Simulation summary

- pair of bare Ru(0001) and, as its reference, amorphous HfO2 with 6.7 OH/nm², initial uptake of tricarbonyl(trimethylenemethane)ruthenium after the inhibitor butylphosphonic acid (100 Pa; a layer with a one-molecule gap in each cell wherever it stays), under 10 Pa of precursor: transition-state theory on rev-vdW-DF2//r2SCAN+rVV10 (no better than guessing on published processes) (remark: this method missed its lab check on sticking probabilities; first steps on ideal surfaces, not a film's selectivity; one patch of a glass that a learned potential made; the limits are for a further step that takes 1 s or no time; this approach missed its lab check on selectivity; uptake on HfO2 may be too high; uptake on Ru(0001) is rough) lower bound on the base-10 logarithm of the uptake rate on Ru(0001) relative to HfO2 at 150 °C -17.3, lower bound on the base-10 logarithm of the uptake rate on Ru(0001) relative to HfO2 at 250 °C -13.9, upper bound for the uptake rate on Ru(0001) relative to that on HfO2, as log10, at 150 °C -13.4, upper bound for the uptake rate on Ru(0001) relative to that on HfO2, as log10, at 250 °C -8.6